Calculated properties

According to PBEsol, tetragonal PrTeCl in P4/nmm has a lattice parameter a of 4.399 Å and a unit-cell parameter c of 8.119 Å.
According to WC, the monoclinic Pb3S2Se(010) surface in P21/m (slab thickness = 4.2 Å) has a conduction band minimum below the vacuum level of 3.09 eV.
At the HSE06 level, N replacing Se (N_Se) in tetragonal tantalum selenide Ta2Se in P4/nmm (1 of 8 replaced) shows an average DOS within approximately ±0.4 eV of the Fermi level of 0.382 states/eV per atom.
At the HSE06 level, monoclinic ordered Mg0.5Zn0.5O in P2/m shows a calculated width of the largest electronic gap close to EF of 4.001 eV and a calculated highest occupied to lowest unoccupied eigenvalue gap of 4.001 eV. As measured, Mg0.5Zn0.5O (alloy) has a band gap of 4.5 eV (film, metastable solid solution).
According to r2SCAN, hexagonal BaIr intermetallic in P63/mmc has an E_form of -0.28 eV atom⁻¹.
According to r2SCAN, cubic MgNbIrNi intermetallic in F-43m has a lattice parameter a of 6.190 Å.
According to LDA, tetragonal Ga2CoIr2FeHf2 in P-4m2 (remark: doubtful) has an average DOS within approximately ±0.4 eV of the Fermi level of 0.505 states/eV per atom and a degree of spin polarisation around EF of -5.97 %.
At the r2SCAN+SOC level, Cd replacing In (Cd_In) (site 2 of 2) in tetragonal ZrPt12In3 intermetallic in P4/mmm (1 of 6 replaced) shows an average DOS within approximately ±0.4 eV of the Fermi level of 0.599 states/eV per atom.
At the PBEsol level, the rhombohedral titanium silver telluride Ti3AgTe6(11-20) surface in R-3 (slab thickness = 13.1 Å) shows an avg. NN distance rNN of 2.691 Å, a film thickness t from the outermost nuclear positions of 12.39 Å and a smallest interatomic separation of 2.586 Å.
According to r2SCAN, the (100) surface of tetragonal RhPd2Cu5 intermetallic in I4/mmm (slab thickness = 3.8 Å) has an avg. NN distance rNN of 2.478 Å, a film thickness t from the outermost nuclear positions of 2.015 Å and a smallest interatomic separation of 2.427 Å.
At the r2SCAN level, orthorhombic Ni2Rh2Pd intermetallic in Immm shows an average distance from Ni to its 12 nearest neighbors of 2.637 Å.
According to MACE-MPA-0 (machine-learned potential), rhombohedral ordered Lu2Zr0.5Ti1.5O7 in R-3m has a θD from the mean sound velocity of 527.0 K.